First-principles data

Within r2SCAN meta-GGA, Nb at the Σ11 (113)[1-10] symmetric tilt grain boundary of fcc Rh (most favorable segregation site, 1 solute per 0.84 nm²) is found to have a shortest Nb-Rh distance from the solute of 2.49 Å, a Bader charge of the Nb solute of 1.51 e and a Voronoi volume of the Nb solute of 14.2 Å³.
An O atom (bonded to 3 Ga at 1.90 to 1.94 Å) in amorphous In-Ga-Zn-O (In:Ga:Zn = 1:4:1) (quenched, defect-free, sample ID 7) was studied in r2SCAN with semicore states (remark: such values missed their lab check; a learned potential made the glass), where its quadrupole coupling C_Q of ¹⁷O equals 5.58 MHz.